Simulation summary

compound; space group; theory; result; experimental value
iron telluride; C2/m; r²SCAN+rVV10; "density 6.82 g/cm³; cohesive energy 3.78 eV/atom; states at Fermi level 0.634 per eV per atom"; "FeTe (P4/nmm): cohesive energy = 650 kJ/mol (heats of formation); FeTe (tetragonal, P4/nmm): density = 6.8 g/cm³ (298 K)"
AgCuPtS2; P2; r²SCAN+rVV10; "density 8.22 g/cm³; energy above competing phases 35 meV/atom; cohesive energy 4.20 eV/atom; states at Fermi level 0.32 per eV per atom"; -
Mn2 O4 W1; P21/c; r²SCAN+U; density 7.47 g/cm³; -
Sn6Ge; P4/mmm; r²SCAN; "density 6.85 g/cm³; energy above competing phases 240 meV/atom; cohesive energy 3.11 eV/atom; states at Fermi level 0.52 per eV per atom"; -
O6 Ti1 Y3; P-1; r²SCAN+U; "density 4.91 g/cm³; energy above competing phases 33 meV/atom"; -
As2O5; P41212; r²SCAN; "density 4.43 g/cm³; energy above competing phases -141 meV/atom; cohesive energy 4.01 eV/atom"; "As2O5 (P212121): cohesive energy = 4.32 eV per atom; As2O5 (amorphous): density = 4.32 g/cm³ (298 K)"
CrNb12O10; P4/mmm; r²SCAN; "density 7.40 g/cm³; cohesive energy 6.63 eV/atom; states at Fermi level 0.332 per eV per atom"; -
Ni2Pd6B; Pmmm; r²SCAN; "density 10.62 g/cm³; energy above competing phases 52 meV/atom; cohesive energy 4.56 eV/atom; states at Fermi level 0.66 per eV per atom"; -